Computed values

Crystal	Space group	Case	Method	Result
TaNb2O6	-	sheet	PBE	mean distance to the nearest neighbour 2.010 Å; height between the outermost atoms 2.495 Å; lattice constant a 3.099 Å; lattice constant b 15.88 Å; mean distance from the O site to its 3 nearest neighbours 2.086 Å
monoclinic Ge4SiSn2V	Pm, monoclinic	fixed Sn2PbSiGe4 cell	r²SCAN	mean distance to the nearest neighbour 2.554 Å; mean distance from the V site to its 4 nearest neighbours 2.516 Å
orthorhombic AlInO4Zn	Imma, orthorhombic	shear strain of +2.25% between the [100] and [001] directions	r²SCAN	mean distance to the nearest neighbour 1.968 Å; shortest distance from In to its first shell of neighbours 2.123 Å; longest distance from In to its first shell of neighbours 2.163 Å
wurtzite zinc oxide	P6_3mc, hexagonal	shear strain of +5.4% between the [0001] and [11-20] directions	PBE	mean distance to the nearest neighbour 2.002 Å; shortest distance from O to its first shell of neighbours 2.002 Å; longest distance from O to its first shell of neighbours 2.013 Å
orthorhombic Al2AsP3Sb2	Amm2, orthorhombic	fixed Ga2Al2P3As cell	PBE	mean distance to the nearest neighbour 2.385 Å; mean distance from the Sb site to its 4 nearest neighbours 2.621 Å
TaWSe4	P-3m1	+1% biaxial strain in the (0001) plane, other dimensions held	r2SCAN+D3(BJ)	mean distance to the nearest neighbour 2.569 Å; shortest distance from W to its first shell of neighbours 2.553 Å; longest distance from W to its first shell of neighbours 2.554 Å
BSb	-	sheet	PBEsol	mean distance to the nearest neighbour 2.297 Å; height between the outermost atoms 4.214 Å; lattice constant a 3.141 Å; mean distance from the B site to its 6 nearest neighbours 2.297 Å
trigonal CdS2Zn	P3m1, trigonal	under uniaxial strain of +3% in the [11-20] direction, other dimensions fixed	PBE	mean distance to the nearest neighbour 2.426 Å; shortest distance from Zn to its first shell of neighbours 2.365 Å; longest distance from Zn to its first shell of neighbours 2.464 Å
PdAg3Au2Sn2	Pm	+1% biaxial strain in the (010) plane, other dimensions held	PBE	mean distance to the nearest neighbour 2.937 Å; shortest distance from Ag to its first shell of neighbours 2.930 Å; longest distance from Ag to its first shell of neighbours 3.109 Å
trigonal Hg6Se5Te	P3m1, trigonal	fixed Cd6Se5Te cell	PBE	mean distance to the nearest neighbour 2.699 Å; mean distance from the Hg site to its 4 nearest neighbours 2.716 Å
SnSiO4	Cc	+2.4% uniaxial strain along [010], other dimensions held	r²SCAN	mean distance to the nearest neighbour 1.671 Å; shortest distance from Si to its first shell of neighbours 1.608 Å; longest distance from Si to its first shell of neighbours 1.641 Å
Sn3C2Ge	I-4m2	+2% uniaxial strain along [110], other dimensions held	PBEsol	mean distance to the nearest neighbour 2.302 Å; shortest distance from C to its first shell of neighbours 2.243 Å; longest distance from C to its first shell of neighbours 2.265 Å